DFT results

LDA predicts that hexagonal La5As3 [#193] has a DOS within ~0.4 eV of EF of 0.908 states/eV per atom.

SG4 gives trigonal BaSrSc4O8 [#162] a volume per atom of 16.5 Å^3/atom.

HSE06 gives triclinic Fe4As3PSe4 [#1] (P1 order with 40% unlike pairs) a volume per atom of 15.1 Å^3/atom.

r2SCANh predicts that trigonal In6AsP5 [#157] has a theoretical Eg (direct) of 1.455 eV.